Calculated properties

Q: What does WC give for HgTl2PbBr4 (mercury thallium lead bromide) in C2/m, monoclinic (-1.5% biaxial strain in the (100) plane)?
A: The mean electron mass is 0.30 electron masses.